crystal & case & method & remark & result \\
\hline
Ir(CH2CCH2)(CO)3* dissociation into Ir(CO)3* and CH2CCH2* on Ir(111) with 6.2 preadsorbed CH3C per nm² & surface cell area 1.61 nm² & optB88-vdW//rev-vdW-DF2 & the same calculation in rev-vdW-DF2 missed its lab check on clean surfaces' barriers; an adsorbed state may be short-lived & Ea from the adsorbed reactant 0.25 eV \\
the reaction MoCp(CO)2(NO)* → Mo(CO)2(NO)* + (Cp)* on Mo(321) precovered with 10.8 H per nm² & 1.67 nm² cell & optB88-vdW//rev-vdW-DF2 & the same calculation in rev-vdW-DF2 missed its lab check on clean surfaces' barriers; an adsorbed state may be short-lived; the barrier may be far too high, as the path may not begin at the reactant's lowest pose; only an estimate, as no saddle converged & Ea from the adsorbed reactant 2.78 eV \\
surface reaction C2H5_ads → CH3CH_ads + H_ads on RuAl(110), Al/Ru termination & - & rev-vdW-DF2 & this method missed its lab check & Ea from the adsorbed reactant 0.21 eV \\
the reaction Ru(CH2CHCH2)2(cod)* → Ru(cyclo[CCH2CH2CHCHCH2CH2CH])(CH2CHCH2)2* + H* on Ru(0001) precovered with 7.5 O per nm² & 1.59 nm² cell, cod: 1,5-cyclooctadiene & r2SCAN+rVV10//rev-vdW-DF2 & the same calculation in rev-vdW-DF2 missed its lab check on clean surfaces' barriers; the barrier may be too high, as the path starts above the reactants' lowest state & Ea from the adsorbed reactant 1.46 eV; change in apparent activation energy relative to the clean surface, both measured from the gas phase 0.78 eV \\
cyclo[CCH(O)CH2CH2CCHCHCH2]* → cyclo[CCH(O)CH2CH2CCHCHCH]* + H* on Rh(100) & - & rev-vdW-DF2 & this method missed its lab check & Ea from the adsorbed reactant 0.53 eV \\
reaction Hf(CH3O)(MeCp)(CH3)* → Hf(CH3O)(CH3)* + (MeCp)* on Si-terminated HfSi(210) (axes b < c < a) & - & r2SCAN+rVV10//rev-vdW-DF2 & the same calculation in rev-vdW-DF2 missed its lab check; the barrier may be too low, as DFT didn't follow the whole path; a much lower path may exist & Ea from the adsorbed reactant 2.13 eV \\
Al(CH3)2Cl* → Al(CH3)2* + Cl* on Al/Ni-terminated NiAl(110) with 7.5 preadsorbed CH3 per nm² & surface cell area 0.94 nm² & rev-vdW-DF2 & this method missed its lab check on clean surfaces' barriers; an adsorbed state may be short-lived; the layer has a lower arrangement that the search missed; the barrier may be far too high, as the path may not begin at the reactant's lowest pose; the layer rearranges into a higher form than its reference, and a lower one may exist & Ea from the adsorbed reactant 0.79 eV \\
the reaction SiIOCH(CH3)2* → CH3CH(CH3)O* + SiI* on Si-terminated C49-TiSi2(021) (axes a < c < b) & - & optB88-vdW//rev-vdW-DF2 & the same calculation in rev-vdW-DF2 missed its lab check & Ea from the adsorbed reactant 0.41 eV \\
the reaction SiH2I2* → SiH2I* + I* on Si-terminated Mo5Si3(110) & - & rev-vdW-DF2 & this method missed its lab check; the barrier may be too low, as DFT didn't follow the whole path; it probably has a faster way to split & Ea from the adsorbed reactant 0.44 eV; apparent activation barrier, referenced to the gas-phase reactant -1.63 eV \\
the reaction Mo((CH3)3CN)2(N(CH3)2)2* → Mo((CH3)3CN)(N(CH3)2)2* + (CH3)3CN* on Si-terminated tetragonal MoSi2(112) precovered with 19.4 Mo per nm² & 1.65 nm² cell & r2SCAN+rVV10//rev-vdW-DF2 & the same calculation in rev-vdW-DF2 missed its lab check on clean surfaces' barriers; an adsorbed state may be short-lived; only an estimate, as no saddle converged & Ea from the adsorbed reactant 0.37 eV \\
the reaction CCHN* → CHC* + N* on Co/Si-terminated CoSi2(110) & - & r2SCAN+rVV10//rev-vdW-DF2 & the same calculation in rev-vdW-DF2 missed its lab check & Ea from the adsorbed reactant 0.95 eV \\
the reaction NiCl2* → NiCl* + Cl* on Ni/Si-terminated NiSi(111) precovered with 2.6 H per nm² & 1.16 nm² cell & optB88-vdW//rev-vdW-DF2 & the same calculation in rev-vdW-DF2 missed its lab check on clean surfaces' barriers; the layer rearranges into a higher form than its reference, and a lower one may exist; it may split as it lands & Ea from the adsorbed reactant 0.52 eV \\